First-principles data

PBEsol run on CaY2Au3 (P4/mmm, no. 123) finished: mean atomic volume = 22.6 Å³/atom
r2SCAN run on SnO (P213, no. 198) finished: softest optical mode frequency at q = 0 (negative if unstable) = 85.63 cm⁻¹, average lattice thermal conductivity at 300 K = 6.846 W m⁻¹ K⁻¹, Tr(κL)/3 at 300 K with zero isotopic mass variance = 6.997 W m⁻¹ K⁻¹
PBE0 run on spinel CdIn2O4, -1% uniaxial strain along [001] finished: calculated Eg (direct) = 3.330 eV, strain energy Es = 0.408 meV/atom, uniaxial tensile stress (negative in compression) = -0.935 GPa
HSE06 run on Ag2SnTeO6 (R3) finished: mean atomic volume = 14.1 Å³/atom